tetragonal Ti3Te(101) surface (I-4) (Te-terminated, with Ti beneath) was studied in r²SCAN, where its electron work function equals 3.57 eV.
Within HSE06, a F–vacancy defect pair (F(N)–Vac(Ga)) in wurtzite gallium nitride (P6_3mc) is found to have a binding energy E_b (positive means attraction) for Fermi energy at the valence band edge of 1.14 eV, a binding energy E_b (positive means attraction) for Fermi energy at mid-gap of 3.38 eV, a binding energy E_b (positive means attraction) for Fermi energy at the conduction band edge of 3.20 eV and a binding energy E_b (positive means attraction) for neutral defects of 5.66 eV.
monoclinic CaTa2O(P4O13)(P2O7) (C2/m) was studied in r2SCAN with HSE06 band edges, where its p-type Fermi-level pinning energy relative to the valence band maximum equals 1.93 eV.
HfGa2-type TiAl2(101) surface (Al-terminated, with Al, Al and Ti beneath) was studied in r²SCAN, where its Al surface-atom displacement along the outward normal, referenced to the slab center equals -0.15 Å.
Within r2SCAN with HSE06 band edges, Mg at the Al position in monoclinic Al2Ge2O7 (C2/c) (at the defect's most favorable μ limit) is found to have an E_form at the VBM (q = +3) of 0.23 eV, an E_form at the VBM (q = 0) of 2.30 eV and an E_form at the VBM (q = -1) of 3.66 eV.
Within r²SCAN, tetragonal Pd5AgP(100) surface (P4/mmm) (terminated by a half layer of Pd2Ag, with Pd3P beneath) is found to have a Pd surface-atom displacement along the outward normal, referenced to the slab center of -0.18 Å and an Ag surface-atom displacement along the outward normal, referenced to the slab center of -0.08 Å.
Within r²SCAN, cubic Pd3In7(110) surface (Im-3m) (terminated by a half layer of In, with Pd beneath) is found to have an In surface-atom displacement along the outward normal, referenced to the slab center of -0.35 Å.
Within r2SCAN+rVV10, cubic ordered Cd0.75Zn0.25Se(110) surface (P-43m) (Se-terminated, with 2 Cd beneath, from the bulk band edges) is found to have an E_vac − E_CBM of 4.80 eV.